Calculated properties

gaseous In(OEt), name: ethoxoindium by ωB97M-V without VV10//ωB97X-D3(BJ) (remark: not checked against measurements) -> average static electronic dipole polarizability 11.0 Å³
gaseous TiCl3(OAc), name: (acetato)trichlorotitanium by ωB97M-V without VV10//ωB97X-D3(BJ) (remark: not checked against measurements) -> average static electronic dipole polarizability 16.3 Å³
gaseous WF(NH2), name: amidofluorotungsten by ωB97M-V without VV10//ωB97X-D3(BJ) (remark: not checked against measurements; a ground state's spin is unsure) -> average static electronic dipole polarizability 9.56 Å³
gaseous TaBr4, name: tantalum tetrabromide by ωB97M-V without VV10//ωB97X-D3(BJ) (remark: not checked against measurements) -> average static electronic dipole polarizability 19.6 Å³
gaseous SbCl3(OH2), name: aquatrichloroantimony by ωB97M-V without VV10//ωB97X-D3(BJ) (remark: not checked against measurements) -> average static electronic dipole polarizability 13.9 Å³
gaseous W(C2H4)(CO)4, name: tetracarbonyl(ethylene)tungsten by ωB97M-V without VV10//ωB97X-D3(BJ) (remark: not checked against measurements) -> average static electronic dipole polarizability 20.6 Å³
gaseous In(SH)2, name: bis(sulfanyl)indium by ωB97M-V without VV10//ωB97X-D3(BJ) (remark: not checked against measurements) -> average static electronic dipole polarizability 13.7 Å³
gaseous Hf(NH2)2, name: diamidohafnium by ωB97M-V without VV10//ωB97X-D3(BJ) (remark: not checked against measurements; the spin-orbit correction may lower a closed shell slightly too much) -> average static electronic dipole polarizability 14.6 Å³
gaseous NbBr, name: niobium monobromide by ωB97M-V without VV10//ωB97X-D3(BJ) (remark: not checked against measurements) -> average static electronic dipole polarizability 14.5 Å³
gaseous PEt, name: ethylphosphorus by ωB97M-V without VV10//ωB97X-D3(BJ) (remark: not checked against measurements) -> average static electronic dipole polarizability 8.02 Å³
gaseous Mo(OAc)3, name: tris(acetato)molybdenum by ωB97M-V without VV10//ωB97X-D3(BJ) (remark: not checked against measurements) -> average static electronic dipole polarizability 18.5 Å³
gaseous SiCl2(NMe2), name: dichloro(dimethylamido)silicon by ωB97M-V without VV10//ωB97X-D3(BJ) (remark: not checked against measurements) -> average static electronic dipole polarizability 13.8 Å³